Computed values

formula & space group & functional & result & lab value \\
\hline
RbNaCd2Sb2 & No. 164 & r2SCAN+rVV10 & crystal density 5.24 g/cm^3; energy relative to competing phases 12 meV per atom; cohesive energy of the solid 2.16 eV atom⁻¹ & - \\
KTiO2F & No. 51 & r2SCAN+rVV10 & crystal density 3.77 g/cm^3; energy relative to competing phases 9 meV per atom; cohesive energy of the solid 5.72 eV atom⁻¹ & KTiO2F (cubic perovskite, Pm-3m): density 3.68 g/cm³ (X-ray density) \\
C2H12B10 & C2/m & r2SCAN+rVV10 & crystal density 1.09 g/cm^3; energy relative to competing phases -22 meV per atom; cohesive energy of the solid 4.60 eV atom⁻¹ & - \\
Y2GaSbO7 & Imma & r²SCAN & crystal density 6.04 g/cm^3; energy relative to competing phases 2 meV per atom; cohesive energy of the solid 5.87 eV atom⁻¹ & - \\
La2ThS4 & No. 122 & r²SCAN & crystal density 6.49 g/cm^3; energy relative to competing phases 94 meV per atom; cohesive energy of the solid 5.97 eV atom⁻¹; DOS at EF 0.91 per eV per atom & - \\
SnBrCl & No. 14 & r2SCAN+rVV10 & crystal density 4.67 g/cm^3; cohesive energy of the solid 3.12 eV atom⁻¹ & - \\
AuSi3P3 & No. 160 & r2SCAN+rVV10 & crystal density 4.44 g/cm^3; energy relative to competing phases 64 meV per atom; cohesive energy of the solid 4.25 eV atom⁻¹ & - \\
Re3BeAlSi4 & P1 & r²SCAN & crystal density 10.31 g/cm^3; cohesive energy of the solid 5.81 eV atom⁻¹ & - \\